DFT results

* Mn3GeC [No. 140]: r2SCAN meta-GGA maximum local magnetic moment 3.00 μB, μ_0M 0.21 T, absolute spin polarisation at the Fermi level 30 %, energy of the lowest non-ferromagnetic order relative to the ferromagnetic state -64 meV per magnetic atom